Computed values

According to ωB97M-V/SMD//B3LYP-D4 with no outer waters, the [Ce(H3SiO4)(OH)(H2O)6]²⁺ complex in water (square antiprismatic, singlet, ligand bound by 1 O, protonated at O ×3; ligand, in any protonation state: silicate) has a Ce–ligand Wiberg bond order (O donor) of 1.00, a WBI(Ce–OH) of 1.27, a lowest Wiberg index between cerium and an aqua ligand of 0.32 and a highest Wiberg bond index (WBI) between Ce and a coordinated water molecule of 0.36.